Computed values

Mg2Y6C in C2/m by v2-sregTM -> density of states within about 0.2 eV of the Fermi energy 0.842 states/eV per atom
orthorhombic HfMoO4 in Cmmm, (100) facet, 10.0 Å slab by r²SCAN -> density of states within about 0.2 eV of the Fermi energy 0.328 states/eV per atom, spin polarisation of the electronic states near the Fermi level 99.96 %, maximum atom-resolved spin moment 1.491 μB
monoclinic Pd7Cu5 in C2/m, (100) facet, 7.2 Å slab by HSE06 (remark: doubtful: the cells may differ in a second way, such as a distortion that only some of them made, so their differences needn't come from the stated change) -> density of states within about 0.2 eV of the Fermi energy 0.331 states/eV per atom
Ir2CoGe4, (110)-oriented slab, ~10 Å thick, indexed on the ordered crystal's axes, outermost Ge replaced by Al by optB88-vdW -> density of states within about 0.2 eV of the Fermi energy 0.604 states/eV per atom
cubic Ti3Ga in Pm-3m, (111) facet, 11.5 Å slab by r²SCAN -> density of states within about 0.2 eV of the Fermi energy 1.308 states/eV per atom
cubic Ba2As in Fm-3m, (110) facet, 8.2 Å slab by HSE06 -> density of states within about 0.2 eV of the Fermi energy 0.844 states/eV per atom
tetragonal MgHfZn in P4/nmm by HSEsol+SOC -> density of states within about 0.2 eV of the Fermi energy 0.429 states/eV per atom
orthorhombic V3CrMn in Cmcm, (001) facet, 4.0 Å slab by r²SCAN -> density of states within about 0.2 eV of the Fermi energy 1.338 states/eV per atom